Simulation summary

According to r²SCAN, NiPt (space group P4/nmm) has a ρλ along the worst axis of 8.47 ×10⁻¹⁶ Ω m² and a spin polarization of the current of 25 %.

At the r²SCAN level, CaCu<sub>6</sub>Ga<sub>6</sub> (space group Immm) shows a ρλ along the worst axis of 15.8 ×10⁻¹⁶ Ω m².

At the r²SCAN level, Ca<sub>2</sub>Pd<sub>2</sub>In<sub>3</sub> (space group C2/m) shows a ρλ along the worst axis of 27.1 ×10⁻¹⁶ Ω m².

According to r²SCAN, Sc<sub>3</sub>ZrIr (space group C2/m) has a ρλ along the worst axis of 33.7 ×10⁻¹⁶ Ω m² and a spin polarization of the current of 2 %.

At the r²SCAN level, La2Rh2Ir3B4 (space group Fmmm) shows a ρλ along the worst axis of 46.4 ×10⁻¹⁶ Ω m².

According to r²SCAN+rVV10, Sr<sub>2</sub>Bi<sub>3</sub> (space group Pnna) has a ρλ along the worst axis of 137 ×10⁻¹⁶ Ω m².

According to r²SCAN, Mg<sub>8</sub>CuAu<sub>2</sub> (space group Immm) has a ρλ along the worst axis of 14.9 ×10⁻¹⁶ Ω m².

At the r²SCAN level, La<sub>2</sub>PdPt<sub>4</sub>As<sub>3</sub> (space group P-4m2) shows a ρλ along the worst axis of 57.8 ×10⁻¹⁶ Ω m².

According to r²SCAN, Y<sub>2</sub>Ni<sub>2</sub>Pt<sub>5</sub>Al (space group P4/mbm) has a ρλ along the worst axis of 21.4 ×10⁻¹⁶ Ω m² and a spin polarization of the current of 3 %.

At the r²SCAN level, Sc<sub>4</sub>Pt<sub>2</sub>In<sub>5</sub> (space group P2/m) shows a ρλ along the worst axis of 33.6 ×10⁻¹⁶ Ω m².

According to r²SCAN, SrMg<sub>2</sub>CrH<sub>8</sub> (space group P-3m1) has a ρλ along the worst axis of 338 ×10⁻¹⁶ Ω m² and a spin polarization of the current of -100 %.

At the r²SCAN level, NbWPd (space group P4/nmm) shows a ρλ along the worst axis of 17.2 ×10⁻¹⁶ Ω m².